Simulation summary

At the PBEsol level, anatase-type SnO$_{2}$ (remark: the same calculation in r2SCAN+rVV10 missed its lab check) shows a static dielectric constant (at 0 K) of 9.8. At the r2SCAN+rVV10 level, the reaction Zr* + F* + Ga(NMe2)3(g) → Zr(NMe2)* + GaF(NMe2)2(g) at a top Zr atom (originally bonded to already come out onto the surface, 6.4 Å from its site, and has 6 F) on m-ZrO$_{2}$($\bar{1}$11) fluorinated to 18.0 F per nm² (after surface restructuring, in a cell of 1.33 nm²) (remark: not checked against measurements; includes a rearrangement of the surface; the surface has many rebuilt forms, and lower ones may exist; the surface is metastable, as it has a lower form) shows a reaction energy of the ligand's uptake of -0.01 eV. According to PBE0-D3(BJ), gaseous TaF4(NEtMe) has a dipole moment of 4.36 D, a HOMO energy of -7.91 eV, a calculated HOMO-LUMO gap of 6.07 eV, a zero-point energy of 313.8 kJ/mol, a standard entropy at 298 K of 469 J/(mol K) and a harmonic wavenumber of the strongest infrared band of 635 cm-1. According to r2SCAN+rVV10, the reaction Si-O + H2 → Si-H + H-O of one molecule with one Si-O bond in a-Si$_{2}$N$_{2}$O (product of the attack on Si with 1 O and 3 N neighbours, at one 1.64 Å bond chosen for a low-lying transition state, the departing O joined to 2 Si at 115° to the bond) (remark: a learned potential made the glass; the attacked bond doesn't fully break) has a Bader charge of the attacked Si of 3.05 e, a Bader charge of the leaving O of -1.57 e, a Bader charge of the molecule's attacking H of -0.69 e and a Bader charge of the transferred H of 0.68 e. At the PBEsol level, randomly distributed N interstitials in NiSi$_{2}$ [Fm$\bar{3}$m] (12.1 for every 100 atomic sites of the perfect crystal) (remark: not fully relaxed) shows a root-mean-square displacement of the atoms from their lattice sites of 0.32 Å, a largest principal strain against the perfect crystal at equal volume (in any cell, uncertain by up to 2 points) of 2.6 %, a mean number of Si neighbors of an interstitial of 2.3 and a mean number of Ni neighbors of an interstitial of 1.1. According to r2SCAN, RuSi [Pm-3m] (in tension along [111], other stresses relaxed) (remark: past the first instability in r2SCAN) has a transverse strain (along [1-10], at 10% tensile strain) of -2.9 %, a transverse strain (along [1-10], at 12.5% tensile strain) of -3.4 %, a transverse strain (along [1-10], at 15% tensile strain) of -4.0 %, a transverse strain (along [1-10], at 17.5% tensile strain) of -4.6 %, a transverse strain (along [1-10], at 20% tensile strain) of -5.1 % and a transverse strain (along [1-10], at 22.5% tensile strain) of -5.7 %. At the r2SCAN+rVV10 with its own Born charges and ε∞ level, (In, H) co-doped rutile TiO$_{2}$ (1 Ti-site In and 1 interstitial H in 8 f.u.) (lowest-energy ordering found, stress-free lattice, symmetry P1, ideal rutile axes chosen so that a ≤ b, single domain, mechanically clamped response at 0 K) (remark: this method missed its lab check; undoped rutile TiO2 comes out much too soft) shows a static permittivity along a of 83.3, a static permittivity along b of 78.3 and a static permittivity along c of 71.3. According to PBEsol ΔSCF on r2SCAN+rVV10 geometries, a surface Al atom (bonded to 6 Ni and 3 Al, and to F of the adsorbate; 0.2 Å above the adsorbate-free surface's top heavy atom) beside reacted ClF3 (split into Cl (on Al and Ni) and 3 × F (on Al)) on clean NiAl(110) surface (adsorbed at a surface density of 1.08 × 10¹⁴ per cm²) (remark: its lab check passed, but had no case like this; its calibration, in a metal, may not carry over; other products may be lower) has a core-level Al 2p3/2 binding energy (from the Fermi level, calibrated to one measured line) of 72.64 eV. At the PBEsol level, interstitial Be ($\mathrm{Be_{i}}$) diffusion in 4H-SiC (path: the lowest for long-range travel within one plane, charge +2) (remark: not checked against measurements) shows a migration barrier of 1.89 eV, a migration volume (positive if pressure raises the barrier) of 2.5 Å³, a slope of the migration barrier with tensile biaxial strain in the (001) plane of -15 meV/%, a slope of the migration barrier with tensile strain under uniaxial stress along [100] (minimum over orientations) of -16 meV/% and a slope of the migration barrier with tensile strain under uniaxial stress along [100] (maximum over orientations) of -1 meV/%. At the transition-state theory on RPBE//r2SCAN+rVV10 level, the etch step (*Si)GeF3 + HF(g) → *SiH + GeF4(g) (HF breaking the last Ge-Si back bond) on H/Si(111) at a coverage of one H on every top-layer Si atom (1.15 nm² surface cell) (remark: r2SCAN+rVV10 missed its lab check on barriers; a lower path may exist) shows a log10 of the rate of crossing the barrier in s⁻¹ (from the gas at 1 Torr, per free site, 25 °C) of -30.9, a log10 of the rate of crossing the barrier in s⁻¹ (from the gas at 1 Torr, per free site, 250 °C) of -16.5 and a log10 of the rate of crossing the barrier in s⁻¹ (from the gas at 1 Torr, per free site, 600 °C) of -8.7. At the ωB97X-D3(BJ) level, the initial complex of Ir(CH$_{2}$CHCH$_{2}$)(CO)$_{3}$ with BH$_{3}$ on the gas-phase ligand-exchange pathway to IrH(CO)$_{3}$ + BH$_{2}$CH$_{2}$CHCH$_{2}$ (S = 0) shows a Ir-C distance (bond that the reaction breaks) of 2.16 Å, a Ir-C Mayer bond order (bond that the reaction breaks) of 1.75, a B-H distance (bond that the reaction breaks) of 1.21 Å, a B-H Mayer bond order (bond that the reaction breaks) of 1.00, a Ir-H distance (bond that the reaction forms) of 2.99 Å and a Ir-H Mayer bond order (bond that the reaction forms) of 0.00. At the r2SCAN+rVV10 level, N,N'-diisopropyl-N'',N''-dimethylguanidine adsorbed on α-cristobalite SiO2(101) with 4.9 single silanols per nm² (coverage 0.61 × 10¹⁴ cm⁻², molecular state) (remark: at best metastable, as a reacted form is lower in r2SCAN+rVV10) shows a deformation energy of the surface of 0.49 eV, a deformation energy of the adsorbate of 0.09 eV, an interaction energy of the deformed adsorbate and surface of -1.83 eV and a nonlocal dispersion term of the adsorption energy of -0.53 eV. According to rev-vdW-DF2 on r2SCAN+rVV10 geometries, Ru single atom on freestanding 1H-MoS$_{2}$ (monolayer) with a 21.8° tilt grain boundary of 5-7 dislocation cores and S-S bonds (remark: the same calculation in r2SCAN+rVV10 missed its lab check) has a binding energy (at its deepest site, against the free atom, positive if bound) of 7.20 eV, an energy relative to the free atom (at the transition state for passing through) of -5.80 eV, an energy relative to an adatom on the pristine sheet (at its deepest site) of -4.01 eV and an energy relative to an adatom on the pristine sheet (at the transition state for passing through) of -2.61 eV. At the PBE0-D3(BJ) level, gaseous VCl3(hmds) (hmds: bis(trimethylsilyl)amido) shows a dipole moment of 4.68 D, a HOMO energy of -7.24 eV, a calculated HOMO-LUMO gap of 3.65 eV, a zero-point energy of 614.6 kJ/mol, a standard entropy at 298 K of 654 J/(mol K) and a harmonic wavenumber of the strongest infrared band of 910 cm-1. At the r2SCAN+rVV10 level, NiCp2 adsorbed on bare CoSi2(111), ending in a Si-Co-Si trilayer (coverage 0.91 × 10¹⁴ cm⁻², molecular state) (remark: partly dissociated, with a bond stretched by over 18%) shows a deformation energy of the surface of 0.27 eV, a deformation energy of the adsorbate of 3.29 eV, an interaction energy of the deformed adsorbate and surface of -4.90 eV and a nonlocal dispersion term of the adsorption energy of -0.75 eV. At the r2SCAN level, a complex of a substitutional P atom and interstitial O in diamond-cubic Ge [Fd$\bar{3}$m] (defect charge +1, lattice constants taken from experiment) shows a Bader charge of Ge (one atom 3.9 Å from the defect's centre) of 0.01 e, a Bader charge of Ge (mean over 2 atoms 4.0 Å from the defect's centre) of -0.01 e, a Bader charge of Ge (mean over 2 atoms 4.3 Å from the defect's centre) of 0.02 e, a Bader charge of Ge (mean over 2 atoms 4.4 Å from the defect's centre) of -0.01 e and a Bader charge of Ge (one atom 4.5 Å from the defect's centre) of 0.00 e.